GGA-PBEsol gives Pb2ZrTiO6 (P4/mbm) a ρ_calc of 8.322 g/cc, a mean nearest-neighbour distance of 2.125 Å, a lattice constant a of 5.655 Å and a c lattice constant of 8.106 Å.
MACE-MPA-0 (machine-learned potential) predicts that AuCu3As2 (No. 115) has an elastic stiffness coefficient c44 of 13.33 GPa.